Calculated properties

| compound | symmetry | theory | heat of formation [eV per atom] |
|---|---|---|---|
| PdK2S2 | Cmc21, orthorhombic | MS-B86bl | -0.88 |
| Ir3Nb | P63/mmc, hexagonal | PET-OMat-S (machine-learned potential) | -0.61 |
| Ca3Sr5N4Se | Cm, monoclinic | HSE06 | -0.78 |
| Pt2ZrS4Se2 | Cm, monoclinic | SCAN+rVV10 | -0.91 |